crystal & symmetry & case & method & remark & result \\
\hline
SrRuO$_4$ & I4$_1$/a, #88 & point defect V$_{\mathrm{Sr}}^{×}$, Sr-rich growth conditions & DFT-r2SCAN & - & unrelaxed formation energy 8.48 eV \\
Mg$_2$SnSiAs$_4$ & I$\bar{4}$, #82 & point defect V$_{\mathrm{Mg}}$, 2c (0, 0.5, 0.25) & r2SCAN+rVV10 with HSE06 band edges & further charges may be stable & unpaired electrons (charge +2) 0.00; unpaired electrons (charge -1) 1; unpaired electrons (charge -2) 0.00 \\
PdV2Te6 & C2/m & - & r2SCAN+rVV10 & - & exfoliation energy 24.5 meV/Å²; exfoliation energy 105 meV/atom; exfoliation energy without relaxing the layer 30.3 meV/Å²; layer states at Fermi level 0.42 per eV per atom; layer work function 5.05 eV \\
Sr2CaBi2 & P-3m1 & (10-11) surface, ending in Sr over Bi, from the bulk band edges & r2SCAN+rVV10 & - & electron affinity 2.13 eV \\
monoclinic BaMo$_2$TeO$_9$ & - & - & DFT-r2SCAN & - & nearest neighbours (Mo–O) 1.72 Å; nearest neighbours (Te–O) 1.87 Å; nearest neighbours (Ba–O) 2.73 Å \\
SrV(AsO4)2 & C2/m & (11-1) surface, ending in O over As, O and O, from the bulk band edges & r2SCAN+U & - & ionization potential 7.34 eV \\
Sr$_2$P$_4$O$_{12}$·6H$_2$O(100) surface & P$\bar{1}$, #2 & Sr termination above O & DFT-r2SCAN & - & outer atoms move out from slab middle (Sr) -0.36 Å \\
filled β-Mn-type Mo$_3$Pd$_2$N & - & dilute-limit Al incorporation & DFT-r2SCAN & it replaces Pd & heat of solution at saturation 0.55 eV; change of volume 0.1 Å³ per solute atom \\